First-principles data

1. 1T-FeCl2 [P-3m1]: rev-vdW-DF2 ΔHf -0.84 eV/atom; vs measured: FeCl2 (R-3m): formation enthalpy -341.79 kJ/mol (298.15 K)
2. Al2PSb [R3m], neutral aluminum on the antimony site, 28-atom cell, from the pure elements: RPBE (remark: doubtful: it includes the strain energy of another functional's geometry) energy of formation 1.93 eV
3. HfSiC2(11-20) surface [P3m1], 6.7 Å film: DFT-LDA surface energy per unit area 1.76 J m-2
4. Hf4CN3 [R-3m]: r²SCAN DOS near EF (about ±0.2 eV) 0.255 states/eV per atom
5. lead monosulfide (PbS), film, in (001) orientation,, about 12 Å thick: HSE06@PBE theoretical band gap 1.71 eV
6. dibismuth tritelluride (Bi2Te3), antimony incorporated on the tellurium sublattice (6-fold site) in a sheet, 1 in 21: HSE (remark: doubtful) total spin moment ms of the cell 1 μB
7. MgZnSiO4 [Imma]: rVV10 theoretical largest gap near EF 2.740 eV, theoretical energy gap between occupied and unoccupied states 2.740 eV
8. zinc germanium dinitride (ZnGeN2) [R3m], neutral nitrogen self-interstitial, 28-atom cell: GGA-PBEsol maximum change in position of a host atom 0.642 angstrom